Calculated properties

GaAl5N6 (P31m), Mg substituting for Al (site 1 of 2), 1 in 15
functional: PET-OMat-S (machine-learned potential)
ΔE_sub: 2.5 eV

BaHfAl4 (F-43m), Ta substituting for Hf, 1 in 4
functional: AM05
remark: doubtful: it includes the strain energy of another functional's geometry
ΔE_sub: 1.4 eV

Al2 La1 O6 Y1 (R32, no. 155), substitutional Bi impurity at the Y site, 1 out of 4
functional: DFT (PBE)
ΔE_sub: 6.1 eV

fcc Co, substitutional Zn dopant, 1 out of 27
functional: SevenNet-l3i5 (machine-learned potential)
ΔE_sub: -0.3 eV

Mg4 S1 Se1 Te2 (Pm, no. 6), substitutional Bi impurity at the Se site, 1 out of 4
functional: PBE+D3(BJ)
remark: doubtful: it includes the strain energy of another functional's geometry
ΔE_sub: 3.4 eV

R-phase BiFeO3, substitutional Mn impurity at the Fe site, 1 out of 6
functional: DFT (PBEsol)
ΔE_sub: -0.9 eV

Fe7Co (Im-3m), Ni substituting for Co, 1 in 4
functional: MACE-MPA-0 (machine-learned potential)
ΔE_sub: 0.2 eV

Na3 O4 Sb1 (P-43n, no. 218), substitutional Ge impurity at the Sb site, 1 out of 4
functional: DFT (r2SCAN)
remark: doubtful
ΔE_sub: 1.0 eV